First-principles data

| formula | system | method | remark | lower limit of log10 of the uptake rate on TiN(100) over that on SiO2 (250 °C) | lower limit of log10 of the uptake rate on TiN(100) over that on SiO2 (400 °C) | lower limit of log10 of the uptake rate on TiN(100) over that on SiO2 (550 °C) | upper limit of log10 of the uptake rate on TiN(100) over that on SiO2 (250 °C) | upper limit of log10 of the uptake rate on TiN(100) over that on SiO2 (400 °C) | upper limit of log10 of the uptake rate on TiN(100) over that on SiO2 (550 °C) |
|---|---|---|---|---|---|---|---|---|---|
| bare TiN(100) vs. amorphous SiO₂ (4.1 OH nm⁻²) | initial uptake of MoOCl4 after the inhibitor aniline (100 Pa; a full layer wherever it stays), precursor partial pressure 10 Pa | transition-state theory on r2SCAN+rVV10 (no better than guessing on published processes) | this method missed its lab check on sticking probabilities; first steps on ideal surfaces, not a film's selectivity; one patch of a glass that a learned potential made; the limits are for a further step that takes 1 s or no time; the slab has a lower form; this approach missed its lab check on selectivity; uptake on TiN(100) is rough | -7.8 | -9.3 | -10.1 | 1.2 | 1.7 | 1.9 |